We ran r²SCAN on the (110) facet of NiPd3S4 (P42/m) (spin-paired calculation) and found that its surface energy is 1.04 J/m².
When the (011) facet of Y2Ni2Cu (Immm) (spin-paired calculation) is calculated with r²SCAN, the surface energy is 1.34 J/m².
When the (110) facet of L12 Pt3Ga (Pm-3m) is calculated with r²SCAN, the surface energy is 1.84 J/m².
We ran r²SCAN on the (110) facet of ZnHfN2 (Pna21) and found that its surface energy is 1.68 J/m².
We ran r²SCAN on the (100) surface of LuBi3Cu4W8O32 (P-1) and found that its surface energy is 0.53 J/m².
We ran r²SCAN+U on the (10-11) facet of MnAs2O6 (P-31m) and found that its surface energy is 0.96 J/m².
When the (1-12) facet of Y4Al4O11 (P1) is calculated with r²SCAN, the surface energy is 1.53 J/m².
We ran r²SCAN on the (211) facet of TiSn15O32 (Fmmm) and found that its surface energy is 1.68 J/m².
We ran r²SCAN on the (100) facet of MoMn3B4 (Pm) and found that its surface energy is 2.86 J/m².
When the (110) facet of HfNb6Mo2 (C2/m) is calculated with r²SCAN, the surface energy is 2.51 J/m².
We ran GGA-PBEsol on the (110) facet of TcZn8Si7Sb16 (I-4) and found that its surface energy is 0.65 J/m².
We ran r²SCAN on the (111) facet of Ba2W2N5 (C2/m) and found that its surface energy is 0.70 J/m².
When the (010) surface of orthorhombic CaTiO3 (Pnma) is calculated with r²SCAN, the surface energy is 1.29 J/m².
When the (111) facet of Fe2Pt3Al (Cmmm) is calculated with r²SCAN, the surface energy is 1.90 J/m².
When the (20-3) facet of ordered Hf0.75Ti0.25V2 (Cm) is calculated with r²SCAN, the surface energy is 2.11 J/m².
When the (110) surface of ScWN3 (C2/c) is calculated with r²SCAN, the surface energy is 1.21 J/m².
When the (001) surface of In2SnSe (I-42d) is calculated with r²SCAN+rVV10, the surface energy is 0.59 J/m².
We ran r²SCAN on the (021) facet of TiNbOs (Cmcm) and found that its surface energy is 2.93 J/m².
When the (010) facet of Ta3W (Immm) is calculated with r²SCAN, the surface energy is 2.82 J/m².
When the (111) facet of Sc6Rh2In (Immm) is calculated with r²SCAN, the surface energy is 1.31 J/m².
When the (001) facet of ordered NiGe0.125Si0.875 (P-1) (spin-paired calculation) is calculated with r²SCAN, the surface energy is 1.85 J/m².
We ran r²SCAN on the (001) surface of Zr2Cu2Si3 (P4/nmm) and found that its surface energy is 1.62 J/m².
We ran r²SCAN on the (10-14) surface of La2Rh3Cu (R-3m) and found that its surface energy is 1.39 J/m².
We ran GGA-PBEsol on the (11-22) facet of Zr5NiSn3 (P63/mcm) (spin-paired calculation) (remark: perhaps lowered by a distortion) and found that its surface energy is 1.66 J/m².